First-principles data

Calculations on CuSnGeO5 (C2/c) with DFT (r2SCAN) yield an average of the 5 shortest interatomic distances from the Cu site of 2.304 Å.
Calculations on ordered Na2CuI2.5Cl0.5 (C2/m) with hybrid DFT (HSE06) yield an average of the 5 shortest interatomic distances from the Cu site of 2.870 Å.